Simulation summary

Formula  Symmetry  Method  Result
Zr4Zn3  I4/mmm  DFT (r2SCAN)  interband ε$_{2}$ at 3 eV 18; interband ε$_{2}$ at 5 eV 8.4
Sr2Ni3ZnGe4  P-4m2  DFT (r2SCAN)  interband ε$_{2}$ at 3 eV 8.2; interband ε$_{2}$ at 5 eV 7.7
Bi$_{2}$Ni$_{3}$Se$_{2}$  C2/m  DFT (r2SCAN)  interband ε$_{2}$ at 3 eV 13; interband ε$_{2}$ at 5 eV 7.8
As$_{3}$BaNi$_{4}$  P4/mmm  DFT (r2SCAN)  interband ε$_{2}$ at 0.5 eV 62; interband ε$_{2}$ at 0.75 eV 34; interband ε$_{2}$ at 1 eV 24; interband ε$_{2}$ at 1.25 eV 20; interband ε$_{2}$ at 1.5 eV 21; interband ε$_{2}$ at 2 eV 11